Pd9Ni2Au (P4/mmm); r2SCAN-L; DOS within ~0.4 eV of EF: 1.366 states/eV per atom; spin polarization P close to the Fermi level: -40.35 %; largest on-site spin moment: 0.954 μB
Cu2ZnGeS4 (CZGS) (Ama2), (100) plane strained biaxially by +0.75%; r2SCAN; DOS within ~0.4 eV of EF: 0.296 states/eV per atom; E(ε) − E(0): 0.528 meV/atom; average in-plane stress (σxx + σyy)/2 (tensile > 0): 0.723 GPa
NbW (P4/nmm); r2SCAN; DOS within ~0.4 eV of EF: 0.663 states/eV per atom
VNiSi (Pnma), under biaxial strain of -3% in the (010) plane, other dimensions fixed; BLYP; DOS within ~0.4 eV of EF: 0.765 states/eV per atom
Mn3Pt5 (P2/m), under biaxial strain of +1% in the (001) plane, other dimensions fixed; HISS; DOS within ~0.4 eV of EF: 0.333 states/eV per atom; largest on-site spin moment: 4.432 μB
WAlS4 (Pmmm); vdW-DF2; DOS within ~0.4 eV of EF: 0.438 states/eV per atom
ordered SnS1.2Te0.8 (P3m1), (0001) plane strained biaxially by +1.6%; r2SCAN+D3(BJ); DOS within ~0.4 eV of EF: 0.204 states/eV per atom; average in-plane stress (σxx + σyy)/2 (tensile > 0): 1.603 GPa
Ta4FeP (P4/mcc), -1.2% biaxial strain in the (001) plane; vdW-DF-cx; DOS within ~0.4 eV of EF: 0.819 states/eV per atom
Fe8Au (Immm), ISPIN = 1; HSE03 (remark: doubtful: the cells may differ in a second way, such as a distortion that only some of them made, so their differences needn't come from the stated change); DOS within ~0.4 eV of EF: 1.066 states/eV per atom
Pb3Ge12Si (R3m); optPBE-vdW; DOS within ~0.4 eV of EF: 0.123 states/eV per atom
YHf3N4 (P6_3/mmc); PBEsol; DOS within ~0.4 eV of EF: 0.279 states/eV per atom; G_VRH: 162.4 GPa; modulus of elasticity (Hill average): 399.7 GPa; C11: 452.5 GPa; C12: 136.6 GPa; C13: 150.0 GPa
rutile vanadium dioxide, udud magnetic order; BEEF-vdW; DOS within ~0.4 eV of EF: 0.844 states/eV per atom
Ru3CoCu6Al2 (Cm); r2SCAN; DOS within ~0.4 eV of EF: 0.531 states/eV per atom; spin polarization P close to the Fermi level: -10.72 %; largest on-site spin moment: 2.051 μB
Cr4Al11 (P-1), at 8 GPa; PBEsol (remark: doubtful: the cells may differ in a second way, such as a distortion that only some of them made, so their differences needn't come from the stated change); DOS within ~0.4 eV of EF: 0.520 states/eV per atom; largest on-site spin moment: 0.000 μB
Sn5SiGe6 (P3m1), (0001) plane strained biaxially by -1%; AM05; DOS within ~0.4 eV of EF: 0.092 states/eV per atom; E(ε) − E(0): 2.201 meV/atom; average in-plane stress (σxx + σyy)/2 (tensile > 0): -1.280 GPa
HfZr2CrN4 (C2); r2SCAN; DOS within ~0.4 eV of EF: 0.330 states/eV per atom; spin polarization P close to the Fermi level: 12.63 %; largest on-site spin moment: 2.773 μB
ordered ScHf3As0.5P1.5 (Amm2), at the lattice parameters of Sc2Ti6AsP3; PBEsol; DOS within ~0.4 eV of EF: 0.468 states/eV per atom
In4CuO7 (C2/m), at 4 GPa; PBEsol; DOS within ~0.4 eV of EF: 0.081 states/eV per atom
Nb4GaO8 (F-43m); TM; DOS within ~0.4 eV of EF: 0.422 states/eV per atom
TaSeS (Pm); vdW-DF; DOS within ~0.4 eV of EF: 0.532 states/eV per atom
Ir3CuAl4 (I4/mmm), I4/mmm-type order, 42% pairs of dissimilar atoms; r2SCAN; DOS within ~0.4 eV of EF: 0.249 states/eV per atom
ordered Hf1.5Ti0.5CS (P-6m2); AM05; DOS within ~0.4 eV of EF: 0.237 states/eV per atom
YMn2C2 (I4/mmm), ISPIN = 1; r2SCAN; DOS within ~0.4 eV of EF: 0.829 states/eV per atom; total energy relative to the ferromagnetically initialized calculation: 213.1 meV per Mn atom
NbCo3NiAg (Cc); HSE06; DOS within ~0.4 eV of EF: 0.372 states/eV per atom; spin polarization P close to the Fermi level: -12.02 %; largest on-site spin moment: 2.009 μB
Fe5GaIn2 (P4/mmm), at 5 GPa; r2SCAN; DOS within ~0.4 eV of EF: 0.635 states/eV per atom; spin polarization P close to the Fermi level: -53.62 %; largest on-site spin moment: 2.929 μB
SrCa5Pt3Li3 (Cm), at 0.5 GPa; TM (remark: doubtful: the average over energy may be far from the value at the Fermi level itself, and can even change the other way); DOS within ~0.4 eV of EF: 0.547 states/eV per atom
Ti8Co6PdPt (P2/m); AM05; DOS within ~0.4 eV of EF: 1.337 states/eV per atom; spin polarization P close to the Fermi level: 1.59 %; largest on-site spin moment: 0.731 μB
Ba2CoOsO6 (P4/mmm), P4/mmm-type order, 33% pairs of dissimilar atoms; HSE06; DOS within ~0.4 eV of EF: 0.143 states/eV per atom; spin polarization P close to the Fermi level: 76.74 %; largest on-site spin moment: 2.129 μB
In3B3N4As2 (Amm2); r2SCAN+rVV10 (remark: doubtful); DOS within ~0.4 eV of EF: 0.173 states/eV per atom
VFeAu4 (Cmmm); PBEsol+SOC (remark: doubtful); DOS within ~0.4 eV of EF: 0.842 states/eV per atom; largest on-site spin moment: 2.680 μB; largest single-atom μ_orb (magnitude): 0.045 μB
MnCo4Te6 (R-3), -1% biaxial strain in the (0001) plane; PBEsol (remark: not the ground state); DOS within ~0.4 eV of EF: 0.819 states/eV per atom; spin polarization P close to the Fermi level: -10.59 %; largest on-site spin moment: 2.752 μB; E(ε) − E(0): 1.723 meV/atom; average in-plane stress (σxx + σyy)/2 (tensile > 0): -1.505 GPa
ordered Hf0.5Zr0.5Cr3N4 (Fmmm); OFR2 (remark: not the ground state); DOS within ~0.4 eV of EF: 0.252 states/eV per atom; spin polarization P close to the Fermi level: 9.58 %; largest on-site spin moment: 2.753 μB